Calculated properties

Crystal & Symmetry & Case & Functional & Remark & Result \\
\hline
α-cristobalite SiO$_2$(101) with single silanols (one OH per surface Si) at 4.9 per nm² & - & reaction O-Sb(OEt)2* → O-Sb(OH)(OEt)* + CH2=CH2 (alkene elimination; following O-H* + Sb(OEt)3 → O-Sb(OEt)2* + EtOH; the grafted Sb is bonded to one O of the surface), 1.63 nm² supercell & ωB97M-V//r2SCAN+rVV10 & not checked against measurements & energy change of reaction, final state = separated products 1.20 eV; energy of reaction to the separated products, best of the sites examined 0.87 eV; reaction energy ΔE before by-product desorption, products adsorbed 0.80 eV; energy required to desorb the gaseous product 0.39 eV \\
(110)-oriented silicon with hydrogen surface termination outside the reaction site & - & band of the Ge-B stretch of BH2 bonded to Ge (one mode per cell) at the reacting site after the step BH3(g) → BH2* + H* (at two bonded surface atoms (bare Ge and bare Ge)), 1.3 nm² surface cell & rev-vdW-DF2 & not checked against measurements; the product may have lower forms & out-of-plane IR intensity per cell 1.1 km/mol \\
wurtzite GaN & - & F-Be pair ($\mathrm{F_{i}}$–$\mathrm{Be_{Ga}}$), lowest-energy configuration for each charge state & r²SCAN & the pair may not be bound; not checked against measurements & ε(2-/-) − E$_v$ 1.68 eV; shift per unit pressure of the (-1/-2) defect level measured from the valence band edge, E$_T$ − E$_V$ 8 meV/GPa; pressure coefficient of the energy separation from the (-1/-2) level up to the CBM 28 meV/GPa \\
a-InGaZnO (In:Ga:Zn = 1:4:1) & - & O atom (bonded to 1 In and 2 Ga; to 2 Ga and 1 Zn without the defect; 2.50 Å from the defect) at an O vacancy holding one H (charge +1; as H on metal; the missing O was bonded to 1 In and 2 Ga; nearest metals Ga at 2.0 Å, In at 2.1 Å, Ga at 2.2 Å, Ga at 3.1 Å and In at 3.6 Å) & HSE06 on r2SCAN geometries & such values missed their lab check; a learned potential made the glass & nuclear quadrupole coupling constant C_Q of ¹⁷O -4.40 MHz \\
clean Ge(100)-p(2×2) with buckled dimers & - & reaction Ti(NMe2)3* → Ti(NMe2)2* + NMe2* (further dissociation; following Ti(NMe2)4 → Ti(NMe2)3* + NMe2*; the grafted Ti is bonded to one Ge of the surface), 1.28 nm² supercell & HSE06-D3(BJ)//r2SCAN+rVV10 & not checked against measurements; the reference surface isn't in its lowest form & activation energy 3.25 eV; reverse activation barrier E$_a$(rev) 0.13 eV \\
NiAl & Pm$\bar{3}$m & Os atom occupying a Ni lattice site (OsNi), rich limits from the elemental reference phases or the onset of spontaneous vacancy formation, neglecting secondary compound phases & r²SCAN & not checked against measurements & solution energy of Os under Ni-rich conditions, relative to bulk Os 0.48 eV; solution energy of Os under Al-rich conditions, relative to bulk Os -0.58 eV \\
In-Ga-O in the amorphous phase (In:Ga at. ratio 1:1) & - & In atom (bonded to 5 O; to 6 O without the defect; 3.99 Å from the defect) at interstitial H (charge -1; as a hydroxyl; nearest metals Ga at 2.6 Å, In at 2.6 Å, In at 2.6 Å, Ga at 3.1 Å and In at 3.2 Å) & LAK on r2SCAN geometries & such values missed their lab check, which had only other elements; a learned potential made the glass; it may ionize in a larger cell; metals trap two of the electrons, and in HSE06 such forms are almost never as stable as charge +1; includes a lasting rearrangement of the glass & QCC C_Q for In-115 288 MHz \\
monoclinic HfO$_2$ & P2$_1$/c & Cu-La pair ($\mathrm{Cu_{i}}$–$\mathrm{La_{Hf}}$), charge +1, spin 1/2, about C1 symmetry, nucleus: Cu with 4 O at 1.91 to 1.92 Å and 2 Hf at 2.56 Å, part of the defect and with the most spin & DD-PBE0 on HSE06 geometries & - & net spin within the atom's Voronoi cell 0.618 electrons \\